Simulation summary

Task: estimate the PBE result for trigonal LaLi<sub>3</sub>PSb (space group P3m1, trigonal).
Answer: lowest optical phonon at the zone centre (negative if imaginary) 89.61 cm⁻¹

Q: What does GFN1-xTB (tight binding) give for TiIn3N4 (space group Pm-3m)?
A: The lowest optical phonon at the zone centre (negative if imaginary) is -284.5 cm⁻¹.

Task: estimate the r2SCAN result for tetragonal WMoO<sub>6</sub> (space group P4/mmm, tetragonal) ((001) biaxial strain, ε = +1.5%).
Answer: lowest optical phonon at the zone centre (negative if imaginary) -446.0 cm⁻¹

Task: estimate the MACE-MPA-0+D3(BJ) (machine-learned potential) result for hexagonal In<sub>3</sub>P<sub>2</sub>As (space group P6<sub>3</sub>mc, hexagonal).
Answer: lowest optical phonon at the zone centre (negative if imaginary) 29.06 cm⁻¹

Q: What does SevenNet-0 (machine-learned potential) give for cubic zirconium(IV) oxide (space group Fm-3m, cubic)?
A: The lowest optical phonon at the zone centre (negative if imaginary) is 189.2 cm⁻¹.

Q: What does PBE give for alpha-tungstia (space group P4/nmm, tetragonal) (uniaxially strained by +2% along [110])?
A: The lowest optical phonon at the zone centre (negative if imaginary) is -297.9 cm⁻¹.

Task: estimate the PBE result for Ba2YNbO6 (space group Fm-3m) (+5.4% shear strain between [110] and [001]).
Answer: lowest optical phonon at the zone centre (negative if imaginary) -83.94 cm⁻¹

Task: estimate the PBE result for cubic Al<sub>2</sub>NiW (space group Fm-3m, cubic).
Answer: lowest optical phonon at the zone centre (negative if imaginary) 154.8 cm⁻¹

Q: What does MACE-MPA-0 (machine-learned potential) give for tetragonal titanium orthosilicate (space group I4<sub>1</sub>md, tetragonal)?
A: The lowest optical phonon at the zone centre (negative if imaginary) is 152.8 cm⁻¹.

Task: estimate the SevenNet-0 (machine-learned potential) result for cubic Ni<sub>3</sub>Pt (space group Pm-3m, cubic) (constrained to the MnNi<sub>3</sub> lattice).
Answer: lowest optical phonon at the zone centre (negative if imaginary) 136.7 cm⁻¹

Q: What does PBEsol give for rhombohedral AlInSb<sub>2</sub> (space group R3m, rhombohedral) ((0001) biaxial strain, ε = +1.5%)?
A: The lowest optical phonon at the zone centre (negative if imaginary) is 39.00 cm⁻¹.

Q: What does PET-MAD-S 1.6 (machine-learned potential) give for Li2PdAl (space group F-43m) (on the lattice of Li2AgAl)?
A: The lowest optical phonon at the zone centre (negative if imaginary) is 154.8 cm⁻¹.

Task: estimate the LDA result for rock salt lead monotelluride ((111) biaxial strain, ε = +1.6%).
Answer: lowest optical phonon at the zone centre (negative if imaginary) 36.33 cm⁻¹

Task: estimate the PBEsol result for orthorhombic SnNi (space group Pnma, orthorhombic) (-2.25% uniaxial deformation along [001], cell otherwise fixed).
Answer: lowest optical phonon at the zone centre (negative if imaginary) 92.35 cm⁻¹

Q: What does PBE give for trigonal Zn<sub>3</sub>MgO<sub>4</sub> (space group P3m1, trigonal) ((0001) biaxial strain, ε = -2.4%)?
A: The lowest optical phonon at the zone centre (negative if imaginary) is 72.74 cm⁻¹.

Q: What does PBEsol give for MnAuSb (space group F-43m) (remark: not the ground state)?
A: The lowest optical phonon at the zone centre (negative if imaginary) is 129.5 cm⁻¹.

Task: estimate the GFN1-xTB (tight binding) result for SiGe (space group P63mc) (-1.5% biaxial strain in the (11-20) plane).
Answer: lowest optical phonon at the zone centre (negative if imaginary) 45.26 cm⁻¹

Q: What does PET-OMat-S (machine-learned potential) give for Ta3Cr3Ga2 (space group Pmm2)?
A: The lowest optical phonon at the zone centre (negative if imaginary) is 88.62 cm⁻¹.

Task: estimate the PBE result for tetragonal Ba<sub>4</sub>KP<sub>3</sub>O (space group I4/mcm, tetragonal).
Answer: lowest optical phonon at the zone centre (negative if imaginary) 53.73 cm⁻¹

Q: What does PET-OMat-S+D3(BJ) (machine-learned potential) give for half-Heusler PtHfGe (space group F-43m, cubic)?
A: The lowest optical phonon at the zone centre (negative if imaginary) is 169.1 cm⁻¹.

Q: What does CHGNet 0.3.0 (machine-learned potential) give for rhombohedral VHfO<sub>4</sub> (space group R-3m, rhombohedral)?
A: The lowest optical phonon at the zone centre (negative if imaginary) is -202.8 cm⁻¹.

Task: estimate the PBEsol result for a two-dimensional crystal of Sn<sub>2</sub>GeSe<sub>6</sub>.
Answer: lowest optical phonon at the zone centre (negative if imaginary) 54.40 cm⁻¹

Q: What does LDA give for trigonal Cd<sub>2</sub>Cl<sub>3</sub>Br (space group P3m1, trigonal)?
A: The lowest optical phonon at the zone centre (negative if imaginary) is 28.83 cm⁻¹.

Q: What does rigid-ion Morse (force field) give for orthorhombic Zr<sub>2</sub>TiO<sub>6</sub> (space group Immm, orthorhombic) (at 1.5 GPa)?
A: The lowest optical phonon at the zone centre (negative if imaginary) is -28.86 cm⁻¹.